Computed values

Crystal & Case & Functional & Remark & Result \\
\hline
low-density amorphous structure of InGaZnO4 at 5.53 grams per cubic centimetre & O atom (neighbours Ga at 1.88 Å (which has 4 O), Zn at 1.89 Å (3 O), Zn at 2.07 Å (5 O); 2.48 Å from the defect) with the most spin in its sphere at interstitial H (charge 0; as H on metal; nearest metals Zn at 1.7 Å, Zn at 1.8 Å, Ga at 3.1 Å, Zn at 3.4 Å and Ga at 3.6 Å) & r2SCAN & a learned potential made the glass; the structure isn't a minimum in HSE06; this form is never the stable one in HSE06 & s contribution to the local spin moment in the PAW sphere 0.005 electrons; α minus β p-electron population in the atom's PAW sphere 0.235 electrons \\
4H-SiC & interstitial Ta atom (Ta_{i}), spin magnetic moments of 0 and 1 μB in charge states +3 and +2, respectively & HSE06 & such energies were too low in their lab check & vertical emission energy for radiative capture of an electron by the defect in charge state +3 1.58 eV; E_abs for electron photoemission to the conduction band from q = +2 (vertical) 2.45 eV; vertical photoluminescence energy for hole capture at charge +2 0.69 eV; vertical photoionisation energy for hole release from charge state +3 1.56 eV \\
defect of charge +2 consisting of holes self-trapped as a peroxide in an amorphous oxide of indium, gallium and zinc in the atomic ratio 5:1:6 & average for sites at the top of the valence band & DD-PBE0 & a learned potential made the glass; not checked against measurements, and a related check on crystals missed & (+2/0) transition level below the conduction band 1.73 eV; (+2/0) transition level above the valence band 1.17 eV \\
reaction Ru(EtCp)(dmpd)* + O* → Ru(CH3C(CH)CHC(CH2)CH3)(EtCp)* + OH* on Ru(0001) precovered with 7.5 O per nm² & 1.59 nm² cell, dmpd: 2,4-dimethylpentadienyl & rev-vdW-DF2 & this method missed its lab check on clean surfaces' barriers & reaction barrier referenced to the separately adsorbed reactants 0.76 eV \\
wz-ZnO with a cation-site Ca concentration of 8.33% & (0001) epitaxial film, +1% biaxial strain, alloy modeled by one Zn44Ca4O48 SQS & r2SCAN+rVV10 & not checked against measurements & κ⊥ (static, perpendicular to c, fixed strain) 8.71; static dielectric constant along c at fixed strain 10.04 \\
ISF on (111) in a chemically disordered fcc Cu0.667Zn0.333 alloy & neglecting segregation & PBEsol on r2SCAN geometries & the same calculation in r2SCAN missed its lab check & fault energy -14.0 mJ/m² \\
freestanding Hf0.5Zr0.5O2 membrane with (001) faces and 6 cation layers, derived from the polar oIII polymorph (Pca2_1) & polar axis c, Hf and Zr in alternate planes, 1×2 cell, with 2 × (OH⁻ added on the positive face and H⁺ added on the negative face), doped with 1 Ge for Hf per 53 Å² cell, dopants in the middle layers & one-shot HSE06 on r2SCAN+rVV10 orbitals and geometries & not checked against measurements; sensitive to the arrangement of H; the k-mesh can miss a band edge & IP of the P+ surface 7.69 eV; VBM depth below the vacuum level of the negative polar face 6.25 eV; EA (positive polar face) 2.80 eV; electron affinity (negative polarization face) 1.36 eV; computed VBM–CBM gap (counting any surface states) 4.89 eV \\
amorphous SiO2 with 4.1 OH per nm² & reaction O-H* + Ru(EtCp)(NC4H4) → O-Ru(EtCp)* + pyrrole (Ru(EtCp)(NC4H4) = (ethylcyclopentadienyl)(pyrrolyl)ruthenium) at a full inhibitor layer of bis(dimethylamino)dimethylsilane (bound by SiMe2(NMe2)2 + H* → SiC4H12N* + C2H7N; 2.1 per nm²), 1.45 nm² cell, gas at 10 Pa & transition-state theory on r2SCAN+rVV10 & not checked against measurements; one patch of a glass that a learned potential made; the slab has a lower form; with estimated vibrations & Arrhenius activation energy of the gaseous product's desorption step, 250 °C 0.80 eV; log10 of the pre-exponential factor for product desorption in s⁻¹ at 250 °C 17.7; base-10 logarithm of the product desorption rate constant in s⁻¹ at 250 °C 10.0 \\
*WBr5 + *SiH3 → *WBr4 + *SiH3Br on Si-terminated tetragonal-phase WSi2(112) & - & optB88-vdW//rev-vdW-DF2 & this method puts whole depositions too far uphill; the surface itself rearranges & energy change of the surface reaction, each species adsorbed on its own 0.66 eV \\
Si & Se–F defect pair (Se_{Si}–F_{i}), defect charge of +1 & r2SCAN & such values missed their lab check; one k-point can split like atoms by about 0.3 eV; the frozen core may make Si's shifts 10 to 20% too large & initial-state Si 2p core-level binding energy shift relative to the pristine crystal, averaged over 3 atoms at 4.0 Å from the defect center (higher value of 2 inequivalent site types at that distance) 0.26 eV; Si 2p ΔBE (initial state, defective minus perfect crystal, 3-atom average at 4.5 Å from the defect center) 0.27 eV \\
gas-phase dissociative ionization e⁻ + Zn(MeCp) → Zn⁺ + MeCp + 2 e⁻ & - & CCSD(T)//ωB97X-D3(BJ) & not checked against measurements & 0 K thermochemical threshold energy 10.24 eV \\
gaseous trimethoxy(propyl)silane (Si(nPr)(OMe)3) & O atom (bonded to C and Si; one of 3 alike), isolated gas-phase molecule & PBEsol ΔSCF on r2SCAN+rVV10 geometries & - & O 1s BE (vs. E_vac, one-point calibration to experiment) 537.87 eV; XPS chemical shift of O 1s vs. O bonded to 2 H in H2O(g) -2.03 eV \\
fluorinated monoclinic HfO2(-111), with 18.3 F per nm² & ligand transfer F* + AlCl(CH3)2 → CH3* + AlFCl(CH3), which hands CH3 to a top Hf atom (originally bonded to 5 F and 3 O; already with 2 CH3 in place of as many F), 1.31 nm² cell & r2SCAN+rVV10 & not checked against measurements; the starting surface has a lower form; the surface is metastable, as it has a lower form & adsorption energy E_ads prior to reaction, with negative values for exothermic adsorption -1.42 eV \\
BPSG with an atomic ratio B:P:Si = 3:2:14 (modeled as Si28B6P4O75) & reaction Si-O + NH3 → Si-NH2 + H-O of one molecule with one Si-O bond, at one 1.63 Å bond picked for a low transition state, with the attacked Si bonded to 4 O, and the leaving O to 1 P and 1 Si at an angle of 151° to the bond, at the transition state & r2SCAN+rVV10 & the glass is a bond-switching model & Si–O distance for the scissile bond (attacked to departing atom) 2.50 Å; distance of the molecule's nitrogen atom from the attacked silicon atom 1.84 Å; r(N_mol···H_transferred) 1.05 Å; O···H distance (leaving atom to transferred atom) 1.66 Å \\
pristine (100) surface of TiN & reaction [C4H9S]* + Ru(EtCp)2 → EtCp* + [C4H9S]Ru(EtCp) (Ru(EtCp)2 = bis(ethylcyclopentadienyl)ruthenium) at a full inhibitor layer of butanethiol (bound by BuSH → C4H9S* + ½ H2; 5.6 per nm²), 1.78 nm² supercell, gas pressure 10 Pa & transition-state theory on r2SCAN+rVV10 & not checked against measurements; from a constrained structure, not a true saddle; its electronic state is in doubt; the reference layer relaxed to a lower form; with estimated vibrations & base-10 logarithm of the Arrhenius A factor for reaction from the adsorbed precursor state in s⁻¹ at 250 °C 13.5; log10 of the rate constant from the adsorbed state in s⁻¹ at 250 °C -59.5 \\
dissociation of C2HCl3⁻ into CCl2CCl and H⁻ in the gas phase & parent molecule: trichloroethylene & ωB97M-V//ωB97X-D3(BJ) & not checked against measurements & dissociation energy at 0 K 4.40 eV \\